DFT (r2SCAN) predicts that TaPtAl [Imma] has a density of 14.37 g/cm³, an energy relative to the most stable decomposition products of 68 meV atom⁻¹, a cohesive energy per atom of 6.48 eV per atom and a density of states at the Fermi level of 0.49 per eV per atom. DFT (r2SCAN) gives Sc6(CN2)3N4 [C2/m] a density of 3.07 g/cm³, an energy relative to the most stable decomposition products of 59 meV atom⁻¹ and a cohesive energy per atom of 6.35 eV per atom. r2SCAN+rVV10 predicts that MgHgTe2 [P-4m2] has a density of 5.86 g/cm³, an energy relative to the most stable decomposition products of 15 meV atom⁻¹ and a cohesive energy per atom of 2.47 eV per atom. DFT (r2SCAN) gives BaScTi5O3N5 [I4/mmm] a density of 5.23 g/cm³, a cohesive energy per atom of 6.58 eV per atom and a density of states at the Fermi level of 0.302 per eV per atom. r2SCAN+rVV10 predicts that Hg2GeTe2Se2 [C2] has a density of 7.10 g/cm³, an energy relative to the most stable decomposition products of 28 meV atom⁻¹ and a cohesive energy per atom of 2.45 eV per atom. r2SCAN+rVV10 gives Nb3Cl7 [Cmce] a density of 3.84 g/cm³, an energy relative to the most stable decomposition products of -11 meV atom⁻¹ and a cohesive energy per atom of 4.55 eV per atom. Measurements on it find a density of 3.78 g/cm³. DFT (r2SCAN) gives Lu2Sc3O7 [Cm] a density of 7.11 g/cm³, a cohesive energy per atom of 7.05 eV per atom and a density of states at the Fermi level of 0.117 per eV per atom. DFT (r2SCAN) gives Ca9(O2)(OH)16 [C2/m] a density of 2.29 g/cm³ and a cohesive energy per atom of 4.49 eV per atom. DFT (r2SCAN) predicts that NaOsO3 [P21/m] has a density of 7.99 g/cm³, an energy relative to the most stable decomposition products of 6 meV atom⁻¹ and a cohesive energy per atom of 4.98 eV per atom. DFT (r2SCAN) gives La23GdO32Cl8 [P4mm] a density of 5.54 g/cm³, an energy relative to the most stable decomposition products of 66 meV atom⁻¹ and a cohesive energy per atom of 6.61 eV per atom. r2SCAN+rVV10 predicts that Mg8Hg7RuSe8S7Cl [Cm] has a density of 5.26 g/cm³, an energy relative to the most stable decomposition products of 213 meV atom⁻¹ and a cohesive energy per atom of 3.03 eV per atom. DFT (r2SCAN) predicts that AgCuHgSnS4 [I-4] has a density of 5.61 g/cm³, an energy relative to the most stable decomposition products of 2 meV atom⁻¹ and a cohesive energy per atom of 3.14 eV per atom. DFT (r2SCAN) gives TaIrGe [F-43m] a density of 13.82 g/cm³ and a cohesive energy per atom of 7.02 eV per atom. DFT (r2SCAN) gives Li2PO2N [Cmc21] a density of 2.65 g/cm³, an energy relative to the most stable decomposition products of -7 meV atom⁻¹ and a cohesive energy per atom of 4.89 eV per atom. r2SCAN+U predicts that IrV3O9 [P63/mmc] has a density of 3.17 g/cm³. r2SCAN+rVV10 predicts that K19BaO(CN2)8F3 [Cm] has a density of 2.45 g/cm³, an energy relative to the most stable decomposition products of 20 meV atom⁻¹ and a cohesive energy per atom of 4.41 eV per atom.